Calculated properties

B4CrLu in No. 65 | DFT-r2SCAN | DOS near E_F (about ±0.4 eV) 0.192 states/eV per atom
Mo2S8TaZr in No. 25, (010) biaxial strain, ε = -1% | vdW-DF-C09 | DOS near E_F (about ±0.4 eV) 0.522 states/eV per atom
ordered Hf0.5Ti0.5CoB3 in No. 12, 2.5 GPa | DFT-r2SCAN | DOS near E_F (about ±0.4 eV) 0.226 states/eV per atom
Al6CoCu3Ni2 in No. 6, (001)-plane biaxial strain: +4.5%, cell clamped out of plane | DFT-PBEsol | DOS near E_F (about ±0.4 eV) 0.338 states/eV per atom | degree of spin polarisation around E_F -4.40 % | maximum local spin moment 0.265 Bohr magnetons | elastic strain energy 48.34 meV atom⁻¹ | mean in-plane stress σ_∥ (positive = tensile) 12.68 GPa
CaNi2Sb2O4Se2 in I4/mmm, +2.4% uniaxial strain along [110] | rev-vdW-DF2 | DOS near E_F (about ±0.4 eV) 0.493 states/eV per atom | elastic strain energy 4.158 meV atom⁻¹ | applied uniaxial stress (σ > 0 for tension) 3.458 GPa
Fe3Ir3Co8 in Cmmm, +3% uniaxial strain along [010], other dimensions held | DFT-PBEsol | DOS near E_F (about ±0.4 eV) 1.246 states/eV per atom | degree of spin polarisation around E_F -25.00 % | maximum local spin moment 2.659 Bohr magnetons | elastic strain energy 8.605 meV atom⁻¹ | applied uniaxial stress (σ > 0 for tension) 8.220 GPa
NbO8Ru3 in No. 12, (001) biaxial strain, ε = +2% | revTPSS | DOS near E_F (about ±0.4 eV) 0.676 states/eV per atom
Fe3GeU2 in No. 194 | PBEsol+SOC | DOS near E_F (about ±0.4 eV) 1.694 states/eV per atom
B4UW in No. 65, (001) biaxial strain, ε = +3% | BLYP | DOS near E_F (about ±0.4 eV) 0.907 states/eV per atom | degree of spin polarisation around E_F 17.12 %
ordered Mg0.5Cd0.5Y3Si2 in No. 123 | HSE12 | DOS near E_F (about ±0.4 eV) 0.568 states/eV per atom
NbSe2 in P63mc | DFT (LDA) | DOS near E_F (about ±0.4 eV) 0.740 states/eV per atom
AlRu3SnY in No. 194, (0001) biaxial strain, ε = +1.2% | DFT-PBEsol | DOS near E_F (about ±0.4 eV) 1.118 states/eV per atom | elastic strain energy 3.513 meV atom⁻¹ | mean in-plane stress σ_∥ (positive = tensile) 2.789 GPa
ordered TiTa0.5Nb0.5NiAl5 in No. 139 | optB86b-vdW | DOS near E_F (about ±0.4 eV) 0.781 states/eV per atom | degree of spin polarisation around E_F 2.08 % | maximum local spin moment 0.355 Bohr magnetons
Mg2S5Se2Sn5 in No. 160 | DFT-HSE06 | DOS near E_F (about ±0.4 eV) 0.039 states/eV per atom
Ga3In3PSb5 in No. 25 | PBEsol+SOC | DOS near E_F (about ±0.4 eV) 0.418 states/eV per atom
ordered NbAs0.5P0.5 in No. 8, under uniaxial strain of +3% in the [001] direction | PBEsol+SOC | DOS near E_F (about ±0.4 eV) 0.291 states/eV per atom